Simulation summary

formula  symmetry  theory  theoretical band gap [eV]
Na$_2$Li$_2$BaTe$_3$  P4mm  HSEsol  2.23